hydroxylated (101) surface of α-cristobalite SiO$_{2}$, 4.9 OH nm⁻², all single silanols, reaction O-VOCl2* + H2O → O-VOCl(OH)* + HCl (co-reactant's ligand exchange; following O-H* + VOCl3 → O-VOCl2* + HCl; the grafted V is bonded to one O of the surface), 1.63 nm² cell / transition-state theory on r2SCAN+rVV10 (remark: this method missed its lab check on barriers; the products lie above the transition state) / log10 of the number of barrier crossings per second per free site from the gas at 1 Torr, 100 °C 2.7 / log10 of the number of barrier crossings per second per free site from the gas at 1 Torr, 200 °C 2.2 / log10 of the number of barrier crossings per second per free site from the gas at 1 Torr, 300 °C 2.0 / log10 of the number of barrier crossings per second per free site from the gas at 1 Torr, 400 °C 1.8 / log10 of the rate coefficient in s⁻¹ for crossing the barrier out of the adsorbed state at 100 °C 4.9 / log10 of the rate coefficient in s⁻¹ for crossing the barrier out of the adsorbed state at 200 °C 6.3
strained Si(001)-2x1:H (+1.5% in-plane, negative for compression), reaction PH3(g) + H* → PH2* + H2(g) (exchange with a surface group; the two bonds swap partners) at a surface Si atom, 2.44 nm² cell / transition-state theory on HSE06-D3(BJ)//r2SCAN+rVV10 (remark: not checked against measurements) / log10 of the number of barrier crossings per second per free site from the gas at 1 Torr, 400 °C -10.9 / log10 of the number of barrier crossings per second per free site from the gas at 1 Torr, 600 °C -7.7 / log10 of the number of barrier crossings per second per free site from the gas at 1 Torr, 800 °C -5.6 / log10 of the number of barrier crossings per second per free site from the gas at 1 Torr, 1000 °C -4.1 / log10 of the rate coefficient in s⁻¹ for crossing the barrier out of the adsorbed state at 400 °C -3.6 / log10 of the rate coefficient in s⁻¹ for crossing the barrier out of the adsorbed state at 600 °C 0.0